With ωB97M-V//ωB97X-D3(BJ), we obtain for the neutral loss of I from rearranged gaseous GeHI3⁺ yielding the fragment ion GeHI2⁺ (remark: not checked against measurements) an energy of dissociation at 0 K of 0.87 eV.
Calculations on anion dissociation (C5F10O⁻ → (CF3)2CFC(O)CF2⁻ + F, gas phase) (parent molecule: perfluoro(3-methyl-2-butanone)) with ωB97M-V//ωB97X-D3(BJ) (remark: not checked against measurements) yield an energy of dissociation at 0 K of 3.73 eV.
Calculations on the gas-phase dissociation IrCp(SMe2)⁻ → Ir(SMe2)⁻ + Cp with ωB97M-V//ωB97X-D3(BJ) (remark: not checked against measurements; a ground state's spin is unsure) yield an energy of dissociation at 0 K of 3.75 eV.
Calculations on the gas-phase dissociation AsH2(NMe2)⁺ → AsH2⁺ + NMe2 with ωB97M-V//ωB97X-D3(BJ) (remark: not checked against measurements) yield an energy of dissociation at 0 K of 3.80 eV.
Calculations on the gas-phase dissociation AlH(iPr)⁺ → Al(iPr)⁺ + H with ωB97M-V//ωB97X-D3(BJ) (remark: not checked against measurements) yield an energy of dissociation at 0 K of 2.72 eV.
With ωB97M-V//ωB97X-D3(BJ), we obtain for the GaCl(NH2) + Cl⁺ dissociation channel of isolated GaCl2(NH2)⁺ (remark: not checked against measurements) an energy of dissociation at 0 K of 7.52 eV.
With ωB97M-V//ωB97X-D3(BJ), we obtain for the gas-phase dissociation NbCl3⁺ → NbCl2⁺ + Cl (remark: not checked against measurements) an energy of dissociation at 0 K of 4.24 eV.
With ωB97M-V//ωB97X-D3(BJ), we obtain for the gas-phase dissociation AlMe2(OH)⁺ → AlMe(OH) + CH3⁺ (remark: not checked against measurements) an energy of dissociation at 0 K of 4.17 eV.
Calculations on cleavage of free Nb(NH2)2⁺ into Nb(NH2) and NH2 with the charge remaining on Nb(NH2) with ωB97M-V//ωB97X-D3(BJ) (remark: not checked against measurements) yield an energy of dissociation at 0 K of 4.12 eV.
Calculations on the gas-phase dissociation AlMe3(thf)⁺ → AlMe2(thf) + CH3⁺ (thf: tetrahydrofuran) with ωB97M-V//ωB97X-D3(BJ) (remark: not checked against measurements) yield an energy of dissociation at 0 K of 5.89 eV.
Calculations on the gas-phase dissociation SiMe2F(NHSiMe3)⁺ → SiMeF(NHSiMe3) + CH3⁺ with ωB97M-V//ωB97X-D3(BJ) (remark: not checked against measurements) yield an energy of dissociation at 0 K of 5.30 eV.
With ωB97M-V//ωB97X-D3(BJ), we obtain for the ZnI + Br⁺ dissociation channel of isolated ZnBrI⁺ (remark: not checked against measurements) an energy of dissociation at 0 K of 5.63 eV.
Calculations on the gas-phase dissociation HfCp2H2⁻ → HfCp2H + H⁻ with ωB97M-V//ωB97X-D3(BJ) (remark: not checked against measurements) yield an energy of dissociation at 0 K of 2.60 eV.
With ωB97M-V//ωB97X-D3(BJ), we obtain for the gas-phase dissociation MoCpMe2⁺ → MoCpMe⁺ + CH3 (remark: not checked against measurements; a ground state's spin is unsure) an energy of dissociation at 0 K of 2.30 eV.
Calculations on the gas-phase dissociation SiMe2F⁻ → SiMe2⁻ + F with ωB97M-V//ωB97X-D3(BJ) (remark: not checked against measurements) yield an energy of dissociation at 0 K of 6.29 eV.
With ωB97M-V//ωB97X-D3(BJ), we obtain for the gas-phase dissociation Co(CO)2(NO)(CNMe)⁺ → Co(CO)2(NO)⁺ + CNMe (CNMe: methyl isocyanide) (remark: not checked against measurements; far from the other functionals; spin-contaminated) an energy of dissociation at 0 K of 1.96 eV.